DFT results

| compound | case | theory | remark | work function of the uncoated surface [eV] |
|---|---|---|---|---|
| bare Cu(100) | ordered monolayer of the thiol C6H6S (R-SH → RS* + ½ H2, R = phenyl), 4.51 molecules per nm², 2 per cell | BEEF-vdW on rev-vdW-DF2 geometries | not checked against measurements | 4.73 |
| bare Mo(110) | ordered monolayer of the carboxylic acid C11H5F17O2 (R-COOH → RCOO* + ½ H2, R = 1H,1H,2H,2H-perfluorodecyl), 2.38 molecules per nm², 1 per cell | r2SCAN+rVV10 on rev-vdW-DF2 geometries | not checked against measurements | 4.76 |